Calculated properties

According to RPBE//rev-vdW-DF2, the reaction Al(CH3)2Br* → Al(CH3)Br* + CH3* on Al-terminated D0₂₃-ZrAl3(110) (remark: no saddle, as the path falls straight to the products; the top lies below the separated reactants or products) has an energy of the proposed path's top above the adsorbed reactant of -0.05 eV and an energy of the proposed path's top relative to the gas-phase reactant of -0.69 eV.
At the optB88-vdW//rev-vdW-DF2 level, the reaction Al(iPr-amd)(C2H5)* → Al(iPr-amd)* + C2H5* on Al-terminated NiAl(100) (iPr-amd: N,N'-diisopropylacetamidinate) (remark: the same calculation in rev-vdW-DF2 missed its lab check; the barrier may be far too high, as the top wasn't joined to the reactant; no saddle, as the path falls straight to the products) shows an energy of the proposed path's top above the adsorbed reactant of 1.13 eV.
According to optB88-vdW//rev-vdW-DF2, the elementary step BH3(ad) → BH2(ad) + H(ad) on acac-modified Ir(111) (ligand density 3.1 nm⁻²) (1.61 nm² cell, acac: acetylacetonate) (remark: the same calculation in rev-vdW-DF2 missed its lab check on clean surfaces' barriers; an adsorbed state may be short-lived; the layer has a lower arrangement that the search missed; the search may have missed a lower arrangement of the layer; no saddle was found on the path; further bonds break past the saddle; the top lies below the separated reactants or products) has an energy of the proposed path's top above the adsorbed reactant of 0.11 eV.
At the rev-vdW-DF2 level, I loss from SiH2I2* to give SiH2I* and I* on the Si-terminated (112) facet of tetragonal-phase WSi2 already carrying 8.0 Cl adatoms per nm² (cell cross-section 1.24 nm^2) (remark: this method missed its lab check on clean surfaces' barriers; the surface itself rearranges; the layer rearranges into a lower form than its reference; the layer has a lower arrangement that the search missed; counts from the reactant's rearranged layer; the top may be too high, as its layer is in a higher form than the reactant's; may include a further rebuilding of the surface; no saddle, and the path may rise further) shows an energy of the proposed path's top above the adsorbed reactant of 2.51 eV.
At the r2SCAN+rVV10//rev-vdW-DF2 level, SiCl2CH3* → SiClCH3* + Cl* on the Sc/Si-terminated ScSi(010) surface (lattice constants c < a < b) (remark: the same calculation in rev-vdW-DF2 missed its lab check; no saddle was found on the path; a reactant or product has no intact minimum; further bonds break past the saddle) shows an energy of the proposed path's top above the adsorbed reactant of 0.00 eV.
According to RPBE//rev-vdW-DF2, the reaction SiHI* → SiH* + I* on Si/Ti-terminated Ti5Si3(0001) (remark: the program warned about an electronic state; the barrier may be far too high, as the top wasn't joined to the reactant; no saddle, as the path falls straight to the products) has an energy of the proposed path's top above the adsorbed reactant of 0.79 eV.
At the optB88-vdW//rev-vdW-DF2 level, the surface step SiH4* → SiH3* + H* on the Ni termination of δ-Ni2Si(100) (cell axes b < a < c) covered beforehand with 2.9 CH2CHCH2 per nm² (cell cross-section 1.05 nm^2) (remark: the same calculation in rev-vdW-DF2 missed its lab check on clean surfaces' barriers; the layer rearranges into a higher form than its reference, and a lower one may exist; no saddle was found on the path) shows an energy of the proposed path's top above the adsorbed reactant of 0.04 eV, an energy of the proposed path's top above the separately adsorbed products of 0.12 eV, an energy of the proposed path's top relative to the gas-phase reactant of -1.13 eV and an energy of the proposed path's top less that on the clean surface, both relative to the gas of 0.33 eV.
According to optB88-vdW//rev-vdW-DF2, TaCl5* → TaCl4* + Cl* on the Si-terminated TaSi2(10-12) surface with 3.9 N(CH3)2/nm² preadsorbed (cell cross-section 1.53 nm^2) (remark: the same calculation in rev-vdW-DF2 missed its lab check on clean surfaces' barriers; the layer rearranges into a higher form than its reference, and a lower one may exist; the barrier may be far too high, as the top wasn't joined to the reactant; no saddle, as the path falls straight to the products) has an energy of the proposed path's top above the adsorbed reactant of 1.45 eV and an energy of the proposed path's top relative to the gas-phase reactant of 0.56 eV.
According to RPBE//rev-vdW-DF2, the reaction Al(C2H5)2(acac)* → Al(C2H5)2* + acac* on Al/Cu-terminated η2-CuAl(001) (axes b < c < a) (acac: acetylacetonate) (remark: no saddle, and the path may rise further) has an energy of the proposed path's top above the adsorbed reactant of 1.16 eV and an energy of the proposed path's top relative to the gas-phase reactant of 0.87 eV.
According to rev-vdW-DF2, the reaction Co(CH3CH(CH3)NC(CH2)NCH(CH3)CH3)(iPr-amd)* → Co(iPr-amd)* + CH3CH(CH3)NC(CH2)NCH(CH3)CH3* on Co/Si-terminated CoSi2(110) (iPr-amd: N,N'-diisopropylacetamidinate) (remark: this method missed its lab check; no saddle was found on the path) has an energy of the proposed path's top above the adsorbed reactant of 0.15 eV.
At the RPBE//rev-vdW-DF2 level, the reaction CoCp(CO)2* → CoCp(CO)* + CO* on Co/Si-terminated CoSi(100) precovered with 2.6 N(CH3)2 per nm² (cell cross-section 1.56 nm^2) (remark: an adsorbed state may be short-lived; no saddle, as the path falls straight to the products; the reactant is unbound in this method, so this means little) shows an energy of the proposed path's top above the adsorbed reactant of 0.67 eV.
At the rev-vdW-DF2 level, the reaction Al(Me-amd)(C2H5)* → Al(Me-amd)* + C2H5* on Al-terminated Ni2Al3(10-11) (Me-amd: N,N'-dimethylacetamidinate) (remark: this method missed its lab check; the barrier may be far too high, as the top wasn't joined to the reactant; no saddle, as the path falls straight to the products) shows an energy of the proposed path's top above the adsorbed reactant of 1.40 eV.
At the optB88-vdW//rev-vdW-DF2 level, the reaction AlH(CH3)2* → AlH(CH3)* + CH3* on Al-terminated γ-TiAl(110) precovered with 3.7 CH3CH(CH3)O per nm² (cell cross-section 1.37 nm^2) (remark: the same calculation in rev-vdW-DF2 missed its lab check on clean surfaces' barriers; an adsorbed state may be short-lived; the layer rearranges into a higher form than its reference, and a lower one may exist; the search may have missed a lower arrangement of the layer; the barrier may be far too high, as the top wasn't joined to the reactant; no saddle, as the path falls straight to the products; further bonds break past the saddle) shows an energy of the proposed path's top above the adsorbed reactant of 0.96 eV.